DFT results

amorphous InGaZnO$_4$, O atom (bonded to 1 In, 1 Ga and 2 Zn; 3.07 Å from the defect) at interstitial H (charge +1; as a hydroxyl; nearest metals Ga at 2.4 Å, Zn at 2.4 Å, Zn at 2.5 Å, Zn at 2.8 Å and Ga at 2.9 Å) by r²SCAN (remark: not checked against measurements; a learned potential made the glass; without the cell's charged background, about 0.2 eV higher per unit of positive charge; with the core hole its sign may differ) → initial-state O 1s binding-energy shift (relative to its element's mean in the defect-free film) -0.23 eV, initial-state O 1s binding-energy shift (relative to the same atom without the defect) -0.23 eV